{"formula": "B–O bond cleavage in adsorbed BO, leaving B* and O*, on θ-CuAl2(001) with Al termination", "xc": "harmonic transition-state theory on r2SCAN+rVV10//rev-vdW-DF2", "remark": "the same calculation in rev-vdW-DF2 missed its lab check on barriers", "log₁₀ of the forward rate constant kf (s⁻¹) at 200 °C": 6.9, "log₁₀ of the forward rate constant kf (s⁻¹) at 300 °C": 7.9, "log₁₀ of the forward rate constant kf (s⁻¹) at 400 °C": 8.6, "log10 of the site-normalized backward rate constant in s⁻¹ at unit coverages, 300 °C": 1.6}
{"formula": "clean monoclinic ZrO2(001) substrate after AlCl3 adsorption", "case": "undissociated, 0.93 molecules/nm²", "xc": "RPBE-D3//r2SCAN+rVV10", "remark": "not checked against measurements; the surface is metastable, as it has a lower form; at best metastable, as a reacted form is lower in r2SCAN+rVV10", "E_ads (vs. ½ Al2Cl6) [eV]": -2.01}
{"formula": "wurtzite Al0.67Sc0.33N with substitutional Mg (8.33% of cations) and substitutional O (8.33% of anions)", "case": "no applied stress, one SQS realization with cell contents Al28Sc16Mg4N44O4", "xc": "DFT (PBEsol)", "remark": "not checked against measurements", "a [Å]": 3.301, "c [Å]": 4.915}
{"formula": "unsupported (011) thin film of polar orthorhombic HfO2 (space group Pmn21) with a thickness of 8 metal-atom layers", "case": "surfaces labeled by the direction of P in the as-cut film, nothing adsorbed, axes of the 3.4 × 5.1 × 3.8 Å cell", "xc": "r2SCAN+rVV10", "remark": "this method missed its lab check; the film left that phase as it relaxed, and what it became depends on the search; the phase may yet survive in DFT; a lower form may have been missed", "deviation of the cation interplanar spacing d_7,8 from its bulk value (planes indexed from the surface with positive polarization charge) [%]": 3.6}
{"formula": "adlayer of Me-amd on Si-terminated CoSi2(111)", "case": "1.12 nm² cell, Me-amd: N,N'-dimethylacetamidinate", "xc": "r2SCAN+rVV10//rev-vdW-DF2", "remark": "not checked against measurements; the surface itself rearranges; a forced packing, past saturation; the thin slab's top layer has slid", "ΔEf per adsorbate at θ = 4.5 nm⁻² (ref. CH4(g), NH3(g), H2(g)) [eV]": 4.58, "ΔEf per adsorbate at θ = 5.4 nm⁻² (ref. CH4(g), NH3(g), H2(g)) [eV]": 5.24}
{"formula": "H_i in amorphous InGaZnO4 with a low mass density of 4.75 g/cm³", "case": "168-atom supercell, sample 6", "xc": "hybrid DFT (HSE06)", "remark": "a learned potential made the glass; the activation energy is too high, to judge by measurements", "long-range migration barrier from the lowest-energy site, charge state +1 [eV]": 1.45}
{"formula": "3-layer stack of α-In2Se3 (fourfold side down) in AbBcA BaAcB AbBcA stacking", "case": "sites labeled bottom to top, uppercase for anions and lowercase for cations", "xc": "optB86b-vdW", "remark": "not checked against measurements; rough, as the gap is nearly or fully closed", "layer-layer binding energy per vdW interface [meV Å⁻²]": 20.47, "change in electrostatic potential from the bottom vacuum to the top vacuum [mV]": -2350.7, "vertical 2D polarization (up is positive) [pC/m]": -20.814}
{"formula": "HCO* → CO* + H* on Al/Sc-terminated Al3Sc(111)", "xc": "harmonic transition-state theory on optB88-vdW//rev-vdW-DF2", "remark": "the same calculation in rev-vdW-DF2 missed its lab check on barriers", "log₁₀ of the forward rate constant kf (s⁻¹) at 200 °C": 5.2, "log₁₀ of the forward rate constant kf (s⁻¹) at 300 °C": 6.9, "log₁₀ of the forward rate constant kf (s⁻¹) at 400 °C": 8.0, "log10 of the site-normalized backward rate constant in s⁻¹ at unit coverages, 300 °C": 6.3}
{"formula": "amorphous 2:3:1 indium-gallium-zinc oxide", "case": "O atom (bonded to 3 Ga at 1.85 to 1.93 Å), undefected host, quenched structure no. 2", "xc": "HSE06 on r2SCAN geometries", "remark": "such values missed their lab check; a learned potential made the glass", "¹⁷O C_Q [MHz]": 4.92}
{"formula": "amorphous 2:1:2 indium-gallium-zinc oxide", "case": "O atom (bonded to 1 Ga and 3 Zn; 2.71 Å from the defect) at an O vacancy holding two H (charge +2; as one H on metal and a hydroxyl; the missing O was bonded to 1 In, 1 Ga and 2 Zn; nearest metals Zn at 1.8 Å, Zn at 2.0 Å, Ga at 2.2 Å, In at 2.9 Å and Zn at 3.3 Å)", "xc": "HSE06 on r2SCAN geometries", "remark": "such values missed their lab check; a learned potential made the glass", "¹⁷O C_Q [MHz]": -3.86}
{"formula": "3C-carborundum", "sg": "F-43m", "case": "pair made of O incorporated on the C sublattice and a vacant C site, 3C polytype, charge +1, spin 1/2, about Cs symmetry, nucleus: C with 4 Si at 1.86 to 1.91 Å, 1.88 Å from the atom with the most spin, mean of 2 alike", "xc": "hybrid DFT (HSE06)", "A_iso(¹³C) [MHz]": 11.6, "anisotropic ¹³C HFC A_aniso (A∥ = A_iso + 2A_aniso) [MHz]": 2.16, "net unpaired spin inside the atomic Voronoi polyhedron [electrons]": 0.020, "PAW-sphere s spin population of the atom [electrons]": 0.002, "site-projected net spin of p character (PAW sphere) [electrons]": 0.010}
{"formula": "gas-phase dissociative electron attachment e⁻ + Ta(NMe2)3 → Ta(NMe2)2⁻ + NMe2", "xc": "ωB97M-V//ωB97X-D3(BJ)", "remark": "not checked against measurements", "reaction threshold energy from thermochemistry at 0 K [eV]": 3.58}
{"formula": "one additional In atom in an sp²-bonded amorphous BN network", "case": "mean over the most stable site of each cell", "xc": "r2SCAN+rVV10 on r2SCAN geometries", "remark": "not checked against measurements; the glass is a bond-switching model; charge or spin leaves the guest in some cells; an electronic state is unsure; inside a band", "triple donor level (3+/2+) above Ev [eV]": -1.14}
{"formula": "bixbyite indium sesquioxide", "sg": "Ia-3", "case": "pair made of H at an interstitial site and interstitial O, lowest-energy structure taken separately for each charge", "xc": "DFT (r2SCAN)", "remark": "not checked against measurements", "defect relaxation volume in charge state -1 at EF = E_VBM [Å³]": 11.6, "relaxation volume ΔV_rel of the -1 charge state, Fermi energy at the conduction band edge [Å³]": 6.2, "strain derivative of the defect formation energy, dE_f/dε, for biaxial tension in the (001) plane, q = -1, EF at the VBM [meV/%]": -122, "dE_f/dε for uniaxial stress ∥ [110] (ε > 0 in tension, q = -1, EF = E_VBM, min. over orientations) [meV/%]": -73, "upper limit over orientations of the formation energy vs. tensile strain slope, uniaxial stress along [110], charge -1, Fermi energy at the valence band edge [meV/%]": -10}
{"formula": "ZB AlN containing 25% yttrium (cation basis)", "case": "no applied stress, one SQS realization with cell contents Al36Y12N48", "xc": "DFT (r2SCAN)", "remark": "not checked against measurements", "ΔE vs. wurtzite (B4) [meV per formula unit]": 117.0}
{"formula": "gaseous CoOF2", "case": "name: difluorooxocobalt", "xc": "B2GP-PLYP-D3(BJ)//ωB97X-D3(BJ)", "remark": "not checked against measurements; lacks the spin-orbit correction", "AIE [eV]": 12.88}
{"formula": "atomic N adsorbed on AlN(0001), with NH2 on three in four of the top Al atoms and NH3 on the rest", "case": "coverage 1.00 per nm², reacted: N2H2 (with NH2 from the surface, on Al)", "xc": "ωB97M-V//r2SCAN+rVV10", "remark": "not checked against measurements; the slab has an unscreened polarization field; other products may be lower", "energy of reactive adsorption from the gas phase, negative for exothermic adsorption [eV]": -2.34}
{"formula": "gas-phase dissociation Ta(NtBu)Br2⁺ → Ta(NtBu)Br + Br⁺", "xc": "ωB97M-V//ωB97X-D3(BJ)", "remark": "not checked against measurements; a ground state's spin is unsure; spin-contaminated", "D(0 K) [eV]": 8.63}
{"formula": "P21/c HfO2 with 18.8% of the cations replaced by Al, charge-balanced by O vacancies at 4.69% site concentration", "case": "no applied stress, one SQS realization with cell contents Hf26Al6O61", "xc": "DFT (LDA)", "remark": "not checked against measurements; the polar phase is strongly distorted", "energy difference from the polar Pca2_1 phase, E − E(Pca2_1) [meV per formula unit]": -82.2}
{"formula": "Al3Ti (titanium trialuminide)", "sg": "I4/mmm", "case": "H at an interstitial site, tetragonal D0_22-ordered, space group I4/mmm (No. 139)", "xc": "RPBE", "remark": "not checked against measurements", "formation energy relative to the most stable H site in the extreme Al-rich limit, where a native defect has zero formation energy [eV]": 0.00, "formation energy relative to the most stable H site in the extreme Ti-rich limit, where a native defect has zero formation energy [eV]": 0.00, "E_f − E_f,min for H sites at mid-range chemical potentials [eV]": 0.00}
{"formula": "amorphous SiOCN containing 11 atomic percent hydrogen (modeled as Si40O40N18C10H14)", "case": "one CH4 molecule, at one cell's bottleneck, in a ring of 11 Si, 2 C, 2 N and 7 O atoms, centred 2.29 Å from the nearest atom of the undisturbed glass, closest contact H to H 1.88 Å, at the transition state", "xc": "r2SCAN+rVV10", "remark": "the glass is a bond-switching model", "ω_harm of the guest (highest mode, fixed host) [cm^-1]": 3230, "2nd largest harmonic wavenumber of the guest species with the host immobilized [cm^-1]": 3170, "3rd highest harmonic frequency of the guest (host atoms fixed) [cm^-1]": 3140, "4th highest harmonic normal-mode frequency of the gas species with the glass network fixed [cm^-1]": 3030, "5th highest harmonic normal-mode frequency of the gas species with the glass network fixed [cm^-1]": 1580, "6th highest harmonic normal-mode frequency of the gas species with the glass network fixed [cm^-1]": 1540}
{"formula": "wurtzite AlN with Nd on 16.7% of the cation sites", "case": "stress-free, one quasi-random Al40Nd8N48 cell", "xc": "r2SCAN+rVV10", "remark": "this method missed its lab check", "thickness coupling coefficient kt² [%]": 5.0}
{"formula": "gas-phase reaction Ga(dmap) → Ga + dmap", "case": "dmap: 1-dimethylamino-2-propoxo", "xc": "a collision-limit estimate on r2SCAN-D4//PBE0-D3(BJ)", "remark": "not checked against measurements", "log10(k∞,max/s⁻¹) at 200 °C": -27.2, "log10(k∞,max/s⁻¹) at 300 °C": -19.5, "log10(k∞,max/s⁻¹) at 400 °C": -14.0}
{"formula": "Ge-H cleavage by HF(aq) in GeF3-H", "case": "3 added explicit waters, c(etchant) = 1 mol/L, along the associative path", "xc": "LC-ωPBE-D3(BJ)/SMD//B3LYP-D4", "remark": "this method missed its lab check; ωB97M-V's barriers for Ge and SiGe are far above those from measured etch rates", "Gibbs free energy of activation ΔG‡ at 25 °C for the greatest climb from the reactants or any previously reached minimum [kJ mol⁻¹]": 88.4, "log₁₀(k_TST/s⁻¹) per bond (25 °C, [etchant] = 1 M)": -2.7}
{"formula": "the gas-phase ion-pair formation e⁻ + PbS2 → PbS⁺ + S⁻ + e⁻", "xc": "B2GP-PLYP-D3(BJ)//ωB97X-D3(BJ)", "remark": "not checked against measurements", "reaction threshold energy from thermochemistry at 0 K [eV]": 8.53}
{"formula": "gaseous ZnMe(OtBu)", "case": "name: (tert-butoxo)(methyl)zinc", "xc": "ωB97X-D3(BJ)", "net Hirshfeld charge on the Zn atom [e]": 0.53, "Hirshfeld charge of the methyl ligand [e]": -0.20, "OtBu Hirshfeld charge [e]": -0.33}
{"formula": "shorted MIM structure with rhodium-terminated RhAl(001) plates and a (001)-oriented P4mm KNbO3 insulator", "case": "KO-terminated film of 17 cation planes, RhAl electrodes (CsCl structure) coherently strained to the film, sharp interfaces, monodomain", "xc": "RPBE on r2SCAN+rVV10 geometries", "remark": "the same calculation in HSE06 missed its lab check; the electrode is strained by up to 5.6%; carriers spilled into the film in r2SCAN+rVV10, so barriers and fields reflect a pinned band edge, not the interface", "EC − EF at the interface that the polarisation points away from [eV]": 0.74, "EC − EF at the interface that the polarisation points towards [eV]": -0.07, "EF − EV at the interface that the polarisation points away from [eV]": 0.89, "hole Schottky barrier height with polarization pointing toward the interface [eV]": 1.71}
{"formula": "HfO2 (Pca2₁) doped with Ti at 12.5% of the cation sublattice", "case": "no applied stress, one SQS realization with cell contents Hf28Ti4O64", "xc": "DFT (LDA)", "remark": "not checked against measurements", "theoretical bandgap energy (counting any defect levels) [eV]": 2.95}
{"formula": "adsorbed Co monomer on ML 1T-HfS2", "xc": "HSE06//r2SCAN+rVV10", "remark": "the same calculation in r2SCAN+rVV10 missed its lab check on barriers; the program warned about an electronic state; may depend on the cell and k-mesh; assumes that the spin changes freely along the path", "ΔE_hop, easy direction [eV]": 0.452}
{"formula": "clean Ag(111)", "case": "ordered monolayer of the carboxylic acid C5H10O2 (R-COOH → RCOO* + ½ H2, R = butyl), 4.63 molecules/nm², 1 per cell", "xc": "BEEF-vdW on rev-vdW-DF2 geometries", "remark": "not checked against measurements", "grafting energy per molecule from the vapour onto the ungrafted surface (favourable when negative) [eV]": -0.24, "φ (uncoated substrate) [eV]": 4.64}
{"formula": "gas-phase reaction Al(N(CH3)2)2(EtCp) → Al(cyclo[C(CHCH3)CHCHCHCH])(N(CH3)2) + HN(CH3)2", "xc": "optB88-vdW//PBE0-D3(BJ)", "remark": "the same calculation in ωB97M-V missed its lab check on main-group barriers; the saddle lies below the separated products", "enthalpy of activation at 298 K for a single step [kJ mol⁻¹]": 129.3}
{"formula": "a-SiO2 with an OH site density of 4.1 sites/nm²", "case": "reaction Ru(tmm)(CO)3 → Ru(tmm)(CO)2* + CO (Ru(tmm)(CO)3 = tricarbonyl(trimethylenemethane)ruthenium) at a full inhibitor layer of trimethoxy(propyl)silane (bound by Si(nPr)(OMe)3 + H* → SiC5H13O2* + CH4O; 2.8 per nm²), less one molecule per cell,, 1.45 nm² supercell, gas pressure 10 Pa", "xc": "transition-state theory on ωB97M-V//r2SCAN+rVV10", "remark": "not checked against measurements; an unconfirmed saddle; one patch of a glass that a learned potential made; the separated products may be too high; the slab has a lower form; with estimated vibrations", "log10(net TOF / s⁻¹) at 150 °C, without competing reactions": -11.6, "log10(net TOF / s⁻¹) at 250 °C, without competing reactions": -9.7, "log10(net TOF / s⁻¹) at 350 °C, without competing reactions": -8.4}